With HSE06, we obtain for an N dangling bond (backed by three Ga) with added H near the interface of Al2SiO5 on GaN(0001) (1.2 Å into the GaN from interface 2, the N face, (000-1), of GaN against Al2SiO5) (remark: one site in one model; a lower structure may be missing; not checked against measurements) a binding energy (positive if bound) relative to interstitial H 5.1 Å into the GaN (Fermi level at the VBM of GaN) of 1.96 eV, a binding energy (positive if bound) relative to interstitial H 5.1 Å into the GaN (Fermi level at mid-gap of GaN) of 3.33 eV and a binding energy (positive if bound) relative to interstitial H 5.1 Å into the GaN (Fermi level at the CBM of GaN) of 2.45 eV.